Computed values

Crystal & Symmetry & Functional & Width of hyperbolic range [eV] & Mean interband ε2 from 800 to 2500 nm \\
\hline
Al7Au4Y3 & C2/m, no. 12 & r²SCAN & 0.00 & 43 \\
AgLa2 & I4/mcm, no. 140 & r²SCAN & 0.00 & 59 \\
Al2AuMgBa & Imm2, no. 44 & r²SCAN & 0.00 & 30 \\
Sn3Pd2Sr2 & C2/m, no. 12 & r²SCAN & 0.00 & 31 \\